anti-Ruddlesden–Popper Ca$_4$As$_2$O(100) slab in I4/mmm, 9.0 Å film | WC (remark: doubtful: it includes the strain energy of another functional's geometry) | surface energy σ: 1.0 J m-2
MgCdHgO$_3$ in Cm | DFT-LDA | calculated bandgap: 0.0 eV
TiO$_2$(B), (001) slab, 12.5 Å film | DFT (PBEsol) | electron affinity: 4.4 eV [measured: TiO2 (phase not stated): electron affinity 3.9 eV]
La$_2$Cu$_2$In in P4/mbm | DFT (PBE) | formation enthalpy: -0.4 eV/atom
BN, two-dimensional (2D) nanosheet | HSE06 hybrid DFT | electron affinity: 1.0 eV
AgCuAl$_2$O$_4$ in P$\bar{6}$m2 | SevenNet-l3i5 (machine-learned potential) | G$_H$: 55.99 GPa | isotropic Young's modulus in the Voigt–Reuss–Hill (VRH) scheme: 150.1 GPa | elastic constant C$_{11}$: 277.5 GPa | elastic constant C$_{12}$: 84.83 GPa | elastic constant C$_{13}$: 70.04 GPa | elastic constant C$_{33}$: 429.0 GPa
WMo3S8 in Pm, sheet, 2 layers | DFT (PBE) (remark: doubtful) | electron affinity: 4.0 eV
ordered In$_{0.5}$Al$_{0.5}$P(11$\bar{2}$0) slab in R3m, 6.0 Å film | HSE06 hybrid DFT | electron affinity: 4.6 eV
WNbO$_4$ in Cmmm | optB88-vdW (remark: doubtful: it includes the strain energy of another functional's geometry) | formation enthalpy: -2.5 eV/atom
ordered Cd$_{0.25}$Hg$_{0.25}$Zn$_{0.5}$S in P3m1 | PBE+D4 | harmonic mean of the directional hole effective masses: 0.301 mₑ
TiCoSi(10$\bar{1}$0) slab in P$\bar{6}$2m, 5.2 Å film | DFT-LDA (remark: doubtful: it includes the strain energy of another functional's geometry) | surface energy σ: 3.4 J m-2
W3Ge2Si4 in Fmm2 | DFT (PBE) (remark: doubtful: it includes the strain energy of another functional's geometry) | formation enthalpy: -0.2 eV/atom